{"compound": "α-Al2O3", "system": "Y_Al–C_Al, charge +1, C1 symmetry, local vibrational mode: the 2nd highest of 3", "method": "PBEsol at r²SCAN's lattice", "remark": "its lab check passed, but had no case like this", "harmonic wavenumber [cm^-1]": 1399}
{"compound": "monoclinic HfO2", "space_group": "No. 14", "system": "H_i–Si_Hf, charge +1, C1 symmetry, local vibrational mode: the 2nd highest of 6, a bend or wag of H across its bond to O", "method": "RPBE at r²SCAN's lattice", "harmonic wavenumber [cm^-1]": 1085}
{"compound": "otherwise H-covered Si(001)-2×1", "system": "band of the Ge-H stretch of GeH bonded to Ge and two Si (one mode per cell) at the reacting site after the step AsH3(g) → AsH2* + H* (at the two atoms of one dimer (bare Ge and bare Ge)), 2.4 nm² cell", "method": "rev-vdW-DF2", "remark": "the product may have lower forms", "harmonic wavenumber [cm^-1]": 1974}
{"compound": "alpha-quartz SiO2", "space_group": "P3221", "system": "F on O's site next to interstitial H, charge 0, C1 symmetry, local vibrational mode: the 2nd highest of 4, a bend or wag of H across its bond to Si, in a phonon gap", "method": "HSE06 at r²SCAN's lattice", "remark": "its lab check passed, but had no case like this", "harmonic wavenumber [cm^-1]": 939}
{"compound": "HfSiO4", "space_group": "No. 141", "system": "F_O–B_Si, charge 0, Cs symmetry, local vibrational mode: the 3rd highest of 3, in a phonon gap", "method": "PBEsol at r²SCAN's lattice", "remark": "its lab check passed, but had no case like this", "harmonic wavenumber [cm^-1]": 692}
{"compound": "4H-SiC", "system": "O_i–O_C, 4H polytype, charge 0, C1 but nearly Cs symmetry, local vibrational mode: the 3rd highest of 3, mostly of atoms other than the defect's O and O, in a phonon gap", "method": "PBEsol at r²SCAN's lattice", "remark": "its lab check passed, but had no case like this", "harmonic wavenumber [cm^-1]": 632}
{"compound": "β-Si3N4(0001) functionalized with NH2 at 6.0/nm² and NH at 6.0/nm²", "system": "band of the symmetric N-H stretch of hydrogen-bonded NH2 bonded to Si (the lower in wavenumber of 2 such; 2 modes per cell) at the reacting site after the step N-MoF5* + NH3 → N-MoF4(NH2)* + HF (earlier: MoF6 binds at N-H and loses F as HF; one surface proton had also moved), 1.5 nm² surface cell", "method": "PBEsol", "remark": "such values missed their lab check in r2SCAN+rVV10; the product may have lower forms", "harmonic vibrational frequency (intensity-weighted average) [cm^-1]": 3324}
{"compound": "(111)-oriented bixbyite In2O3 with a hydroxylated surface (bridging OH: 3.4 nm⁻²)", "system": "band of the O-H stretch of OH bonded to three In (3 modes per cell) at the reacting site before the step O-H* + HfCl4 → O-HfCl3* + HCl, 1.8 nm² surface cell", "method": "r²SCAN+rVV10", "remark": "such values missed their lab check in r2SCAN+rVV10", "harmonic vibrational frequency (intensity-weighted average) [cm^-1]": 3784, "anharmonic frequency (Morse estimate) [cm^-1]": 3598, "harmonic wavenumber after deuteration (H → D) [cm^-1]": 2755}
{"compound": "C", "space_group": "No. 227", "system": "C_i–As_C, charge 0, Cs symmetry, local vibrational mode: the 2nd highest of 4 found about its light atoms, mostly of atoms other than the defect's C", "method": "r2SCAN", "remark": "the defect's name may not fit its relaxed structure; the defect has a further local mode, which wasn't calculated", "harmonic wavenumber [cm^-1]": 1634, "harmonic LVM frequency (defect carbon as ¹³C instead of ¹²C) [cm^-1]": 1629, "harmonic vibrational frequency with carbon-13 substituted for carbon-12 at a neighboring site 1.33 Å from the defect's carbon atom [cm^-1]": 1601}
{"compound": "α-Ge", "system": "P_Ge–Ga_Ge, at the measured lattice, charge 0, C3v symmetry, local vibrational mode: the 2nd highest of 2", "method": "HSE06", "harmonic vibrational frequency (64-site supercell, single k-point) [cm^-1]": 346}